First-principles data

- orthorhombic CuRh<sub>6</sub>Sc<sub>5</sub> in Immm, #71: r2SCAN shear modulus 60.0 GPa, Young's modulus 159 GPa, Poisson ratio 0.33, density 7.94 g/cm³, hydrostatic bulk modulus 155 GPa, universal anisotropy index 0.02
- rhombohedral Pt<sub>2</sub>NiSc<sub>4</sub> in R-3m, #166: r2SCAN shear modulus 45.5 GPa, Young's modulus 121 GPa, Poisson ratio 0.33, density 7.86 g/cm³, hydrostatic bulk modulus 116 GPa, universal anisotropy index 0.27